Computed values

monoclinic Hf<sub>4</sub>PtCd(100) surface (C2/m, no. 12), 11.3 Å thick film by r2SCAN meta-GGA → theoretical energy gap 0.0 eV
Pd6SiGe2 (P3) by SCAN → theoretical energy gap 0.0 eV